r²SCAN+rVV10 gives antipolar orthorhombic (Pbca) ZrO2 with Al on 3.12% of the cation sites, Y on 3.12% of the cation sites and compensating vacancies on 1.56% of the O sites (stress-free, one quasi-random Zr30AlYO63 cell) an effective coordination number of aluminum of 4.9, a mean bond length around Al of 1.903 Å, an effective coordination number of zirconium of 6.7, a mean bond length around Zr of 2.145 Å, an effective coordination number of yttrium of 6.9 and a mean bond length around Y of 2.276 Å. rev-vdW-DF2 predicts that atomic H adsorbed on Al-terminated θ-CuAl2(001) has a net Bader charge of the adsorbate of -0.71 e, a work-function difference between the surface with and without the adsorbate, one adsorbate per 1.46 nm² of 0.16 eV and a harmonic ν_max of the adsorbate of 1714 cm-1. RPA+rSE@PBEsol//r²SCAN+rVV10 gives TiCl4/h-BN (freestanding monolayer) (molecular adsorption, coverage 0.74 nm⁻²) (remark: not checked against measurements) an adsorption energy E_ads (negative = exothermic) of -0.40 eV. RPBE//r²SCAN+rVV10 gives the reaction F* + SiF3* → SiF4 (ligand's removal by a reducing agent's fragment; following SiF4 → SiF3* + F*; the grafted Si is bonded to one Ir of the surface) on unpassivated Ir(111) surface (1.02 nm² surface cell) (remark: not checked against measurements) an Ea of 0.42 eV and an energy barrier of the reverse surface reaction, from adsorbed products of 1.36 eV.